HSE06 on r2SCAN geometries predicts that a Zn atom (bonded to 5 O at 1.95 to 2.29 Å) in a-InGaZnO4 model prepared by cooling at 270 K/ps (defect-free, quenched sample 3) (remark: such values missed their lab check; a learned potential made the glass; the sign means little, as η is near 1) has a quadrupole coupling C_Q of ⁶⁷Zn of -22.2 MHz.
HSE06 on r2SCAN geometries predicts that a Zn atom (bonded to 4 O at 1.88 to 2.07 Å) in amorphous In-Ga-Zn-O (In:Ga:Zn = 1:3:2) (defect-free, quenched sample 1) (remark: such values missed their lab check; a learned potential made the glass) has a quadrupole coupling C_Q of ⁶⁷Zn of -23.1 MHz.
LAK on r2SCAN geometries gives a Zn atom (neighbours O at 1.88, 1.96, 1.97 and 2.02 Å; nearest metal Zn at 2.98 Å; 2.59 Å from the defect) at interstitial H (charge +1; as a hydroxyl; nearest metals Zn at 2.4 Å, In at 2.5 Å, Zn at 2.6 Å, In at 2.7 Å and Ga at 3.0 Å) in amorphous In-Ga-Zn oxide (In:Ga:Zn = 4:2:3) (remark: such values missed their lab check; a learned potential made the glass) a quadrupole coupling C_Q of ⁶⁷Zn of -17.0 MHz and a field-gradient asymmetry η of 0.46.
r2SCAN predicts that a Zn atom (bonded to 4 O; 2.92 Å from the defect) at an O vacancy (charge +2; the missing O was bonded to 2 In and 2 Zn; nearest metals Zn at 2.4 Å, In at 2.4 Å, In at 2.4 Å, Zn at 2.9 Å and Zn at 3.4 Å) in amorphous In-Ga-Zn-O (In:Ga:Zn = 1:1:4) (remark: such values missed their lab check; a learned potential made the glass) has a quadrupole coupling C_Q of ⁶⁷Zn of -19.9 MHz and a field-gradient asymmetry η of 0.65.
HSE06 on r2SCAN geometries predicts that a Zn atom (bonded to 5 O; 2.44 Å from the defect) at interstitial H (charge +1; as a hydroxyl; nearest metals Zn at 2.2 Å, Zn at 2.3 Å, Zn at 2.4 Å, In at 2.8 Å and In at 2.9 Å) in amorphous In-Ga-Zn-O (In:Ga:Zn = 5:1:6) (remark: such values missed their lab check; a learned potential made the glass) has a quadrupole coupling C_Q of ⁶⁷Zn of 14.0 MHz.